Calculated properties

formula	symmetry	functional	result
Ti₂TaMo₃	P4mm, no. 99	PBEsol	cell length a 3.145 Å; cell parameter along the c axis 9.576 Å; mass density 9.900 g cm⁻³; average nearest-neighbor distance 2.695 Å
ZrNbO₄F	P222₁, no. 17	HSE06	cell length a 4.147 Å; lattice constant b 6.190 Å; cell parameter along the c axis 7.225 Å; mass density 4.784 g cm⁻³; average nearest-neighbor distance 1.932 Å; mean Nb–neighbor distance (5 nearest neighbors) 1.930 Å